S at a vacancy of Al near Al on Cu's site in copper dialuminide (CuAl2) (#140) was studied in r²SCAN (remark: not checked against measurements), where its formation energy relative to that of S on Cu's site equals -0.62 eV.